Crystal & Case & Functional & Remark & Intrinsic-atomic-orbital (IAO) charge of Si (ground state) [e] \\
\hline
HfO2/SiO2 on Si(001) & Si atom (bonded to 1 O at 1.62 Å and 3 Si at 2.33 to 2.35 Å; bonded to the added O; 2.8 Å into the Si from the Si/SiO2 interface at the channel's upper face) at interstitial O (charge 0; 3.5 Å into the Si from the Si/SiO2 interface at the channel's upper face) in a stack & HSE & one small model of the interface & 0.57 \\